DFT results

RPBE gives a (001) slab of BCo (Pnma) (7.8 Å thin film) an electron work function of 4.68 eV.